Calculated properties

We ran r²SCAN+rVV10 on Mg(HSeO3)2·4H2O [C2/c] and found that its effective mass of electrons is 3.80 m_e.
When MnMoZr [Imma, No. 74] is calculated with r2SCAN meta-GGA, the plasma energy is 3.19 eV, the root-mean-square Fermi velocity is 3.10 ×10⁵ m/s, the ρ·λ is 15.8 ×10⁻¹⁶ Ω m², the lowest plasma frequency ωp is 2.33 eV, the plasma frequency along the direction where it is highest is 3.65 eV and the ρλ product along the best axis is 12.5 ×10⁻¹⁶ Ω m².
We ran r²SCAN+rVV10 on UCs₄Se₅ [I4, No. 79] and found that its mean atomic volume is 39.7 Å^3/atom.
When BiSn₄Mg₅ [P4/mmm, No. 123] is calculated with r2SCAN meta-GGA, the plasma energy is 8.66 eV, the root-mean-square Fermi velocity is 13.2 ×10⁵ m/s, the ρ·λ is 9.19 ×10⁻¹⁶ Ω m², the lowest plasma frequency ωp is 6.20 eV, the plasma frequency along the direction where it is highest is 9.66 eV and the ρλ product along the best axis is 7.77 ×10⁻¹⁶ Ω m².